Calculated properties

O vacancy near the interface of SiO2 on Si0.75Ge0.25(110) strained to Si, 0.3 Å deep in the a-SiO2 layer measured from interface 1, bonded to 2 Si / TASK (remark: one site in one model; one charge is only metastable; includes a wider rearrangement of the stack; the same calculation in HSE06 missed its lab check) / transition level above valence band of Si0.75Ge0.25 (0/-1) 2.71 eV / transition level above valence band of Si0.75Ge0.25 (0/-2) 1.78 eV / transition level above valence band of Si0.75Ge0.25 (-1/-2) 0.84 eV